formula & space group & method & remark & largest local spin magnetic moment μ$_{spin}$ [μB] \\
\hline
Al$_{19}$In$_4$GeAs$_4$Sb$_{20}$ & No. 156 & PBEsol+D3 & doubtful: the moment doesn't fit the electron count, so bands are partly filled on this k-mesh & 0.101 \\